{"compound": "hexagonal CuGeLa (11-20) surface", "space_group": "P63/mmc", "system": "film 6.4 angstroms in thickness", "method": "GGA-PBEsol", "mean nearest-neighbor separation [Å]": 2.616, "slab thickness d between the centres of the outermost atoms [Å]": 4.367, "shortest interatomic distance d_min [Å]": 2.400}
{"compound": "trigonal Al2NP (11-20) surface", "space_group": "P3m1", "system": "film 5.2 angstroms in thickness", "method": "GGA-PBE", "mean nearest-neighbor separation [Å]": 1.978, "slab thickness d between the centres of the outermost atoms [Å]": 4.357, "shortest interatomic distance d_min [Å]": 1.819}
{"compound": "sudburyite (PdSb)", "space_group": "P63/mmc", "system": "(10-10) surface, 10.6 Å film", "method": "LDA", "mean nearest-neighbor separation [Å]": 2.665, "slab thickness d between the centres of the outermost atoms [Å]": 8.997, "shortest interatomic distance d_min [Å]": 2.649}
{"compound": "tetragonal CuMg (110) surface", "space_group": "P4mm", "system": "film 4.4 angstroms in thickness", "method": "GGA-PBEsol", "mean nearest-neighbor separation [Å]": 2.522, "slab thickness d between the centres of the outermost atoms [Å]": 3.300, "shortest interatomic distance d_min [Å]": 2.341}